First-principles data

## RuTaSi(010) slab (#62), thickness t = 3.8 Å
r2SCAN results
average nearest-neighbor distance ⟨dNN⟩: 2.455 angstrom
film thickness (nucleus to nucleus): 2.667 angstrom
shortest interatomic contact: 2.428 angstrom

## Ga3Au4La2Sb (#115), Va_La[0], supercell of 30 atoms
r2SCAN results
near-Fermi-level density of states (DOS, window half-width ≈ 0.4 eV): 0.480 states/eV per atom